formula  system  functional  remark  Franck–Condon level for +2 → +1 above the valence band top of 4H-SiC [eV]  lattice relaxation energy following the vertical +2 → +1 transition [eV]  Franck–Condon level for +1 → +2 above the valence band top of 4H-SiC [eV]  lattice relaxation energy following the vertical +1 → +2 transition [eV]  configuration coordinate displacement ΔQ for the +2/+1 transition [amu^½ Å]
C interstitial near the nitrided SiO₂/4H-SiC interface on the polar (0001) and (000-1) faces  5.9 Å into the 4H-SiC from interface 1, the Si face, (0001), of 4H-SiC against nitrided SiO2, bonded to 1 C + 2 Si at charge +2, bonded to 1 C + 3 Si at charge -2  HSE06  one site in one model; this method missed its lab check  1.50  0.57  0.37  0.56  1.4